DFT results

1. TaTi2SiC4 (space group P3m1): revTPSS N(E) within ~0.2 eV of E$_{F}$ 0.276 states/eV per atom
2. MoAu$_{3}$ (space group P6$_{3}$/mmc), on the lattice of MoIr3: hybrid DFT (HSE06) N(E) within ~0.2 eV of E$_{F}$ 0.498 states/eV per atom
3. ZrVC (space group Cmmm): hybrid DFT (HSE06) computed bandgap energy 0.00 eV
4. ordered GeS$_{0.5}$Se$_{1.5}$ (space group Cm), -1.2% biaxial strain in the (001) plane: rVV10 energy relative to the unstrained structure 1.578 meV atom⁻¹, mean in-plane normal stress in the tension-positive convention -0.754 GPa
5. CuSiSO$_{2}$ (space group Pmc2$_{1}$), at 2 GPa: vdW-DF-C09 (remark: doubtful: the run may have ended in a false, metastable or unconverged electronic or spin state) net spin moment 0.00 μB/atom
6. Li$_{2}$ZnIn$_{2}$Se$_{4}$S (space group Cm): DFT (r2SCAN) mean electronic dielectric constant ε$_{∞}$ 5.529, zero-frequency electronic refractive index (directional average) 2.351
7. Y$_{2}$AlInI$_{8}$ (space group P$\bar{1}$): r²SCAN+rVV10 a-axis lattice constant 8.101 Å, b-axis length 8.391 Å, unit-cell parameter c 8.840 Å, ρ$_{calc}$ 4.464 g/cm3, ⟨d$_{NN}$⟩ 3.056 Å
8. Fe2CoPd (space group Cmmm): DFT (PBEsol) ρ$_{calc}$ 9.511 g/cm3, ⟨d$_{NN}$⟩ 2.570 Å, a-axis lattice constant 5.181 Å, b-axis length 7.216 Å, unit-cell parameter c 2.588 Å, ⟨d$_{NN}$⟩ (Co site, 12-fold coordination) 2.577 Å
9. ZrNbN$_{2}$ (space group Pmma), on the lattice of TaNbN2: DFT (r2SCAN) ⟨d$_{NN}$⟩ 2.208 Å, ⟨d$_{NN}$⟩ (Zr site, 6-fold coordination) 2.209 Å
10. Ba$_{3}$In$_{4}$O$_{9}$ (space group R3): DFT (r2SCAN) heat of formation -2.24 eV per atom
11. Sc$_{2}$Zr$_{2}$SiGe$_{3}$As$_{4}$ (space group Fmm2): DFT (PBEsol) atomic volume 18.3 Å^3/atom
12. TaCdAg (space group P4/nmm): PET-OMat-S (machine-learned potential) (remark: without LO-TO splitting) ω$_{max}$(Γ) 159 cm^-1